First-principles data

1. monoclinic HfO2 in P21/c, Nb on Hf's site, charge -1, spin 1, about C1 symmetry, nucleus: O with 3 Hf at 2.12 to 2.23 Å and 1 Nb at 2.22 Å, 2.22 Å from the atom with the most spin: HSE06 smallest-magnitude principal value of the ¹⁷O hyperfine tensor 1.21 MHz, oxygen-17 hyperfine interaction tensor eigenvalue with the middle absolute value -3.84 MHz, largest-magnitude principal value of the ¹⁷O hyperfine tensor 4.07 MHz, core-polarisation term of the isotropic ¹⁷O HFCC 1.02 MHz
2. α-quartz silicon dioxide in #154, interstitial Ag atom (Ag_i), charge 0, spin 1/2, about C2 symmetry, nucleus: O with 2 Si at 1.62 Å, 4.57 Å from the atom with the most spin, mean of 2 alike: HSE06 (remark: this charge is never the stable one) smallest-magnitude principal value of the ¹⁷O hyperfine tensor -4.04 MHz, oxygen-17 hyperfine interaction tensor eigenvalue with the middle absolute value -4.13 MHz, largest-magnitude principal value of the ¹⁷O hyperfine tensor -7.17 MHz, core-polarisation term of the isotropic ¹⁷O HFCC 0.64 MHz